Simulation summary

Compound  Symmetry  Case  Functional  Result
MgCu5  Cmmm  on the lattice of MgNi5  PBEsol  lowest ω_opt(Γ) (< 0 if imaginary) 173.9 cm⁻¹
Hg3S2Se  C2/c  -  r2SCAN  lowest ω_opt(Γ) (< 0 if imaginary) 25.32 cm⁻¹
lanthanum orthovanadate  P4/nbm, #125  at 1.5 gigapascals  PBEsol  lowest ω_opt(Γ) (< 0 if imaginary) 91.62 cm⁻¹; ε_∞ (isotropic average) 5.149; mean long-wavelength refractive index 2.269; Δn (n_e − n_o) 0.103
AlGaInAs₃  Cm, #8  -  r2SCAN  lowest ω_opt(Γ) (< 0 if imaginary) 66.71 cm⁻¹; mean phonon thermal conductivity κ_ph at a temperature of 300 K 21.85 W/m·K; isotropic average of the lattice thermal conductivity tensor at room temperature in the absence of isotopic disorder 21.98 W/m·K
ordered Sc₀.₅In₀.₅WN₃  Pm, #6  biaxially strained by -3% in the (100) plane, cell otherwise fixed  r2SCAN  lowest ω_opt(Γ) (< 0 if imaginary) 54.10 cm⁻¹
HgBaSbH  P4/nmm, #129  -  PBEsol  lowest ω_opt(Γ) (< 0 if imaginary) 39.93 cm⁻¹
AlGaScN₃  I4mm, #107  at 5 gigapascals  r2SCAN  lowest ω_opt(Γ) (< 0 if imaginary) 145.7 cm⁻¹; mean phonon thermal conductivity κ_ph at a temperature of 300 K 6.997 W/m·K; κ_L (⊥ c, 300 K) 7.987 W/m·K; c-axis lattice thermal conductivity at room temperature 5.018 W/m·K; isotropic average of the lattice thermal conductivity tensor at room temperature in the absence of isotopic disorder 7.010 W/m·K
Ti₄ScHf₃As₄  I4mm, #107  in the Hf₃ScTi₄P₄ lattice  r2SCAN  lowest ω_opt(Γ) (< 0 if imaginary) 109.3 cm⁻¹
Ag₂CdZr  I-4m2, #119  -  PBEsol  lowest ω_opt(Γ) (< 0 if imaginary) 118.8 cm⁻¹
Ag₂MgSiTe₄  I-42m, #121  (100) plane strained biaxially by -3%  HSE06  lowest ω_opt(Γ) (< 0 if imaginary) 31.56 cm⁻¹
C49 hafnium disilicide  Cmcm, #63  at 8 gigapascals  MACE-MPA-0 (machine-learned potential)  lowest ω_opt(Γ) (< 0 if imaginary) 110.6 cm⁻¹
BaScAuTe3  P21/m  -  PBEsol  lowest ω_opt(Γ) (< 0 if imaginary) 22.14 cm⁻¹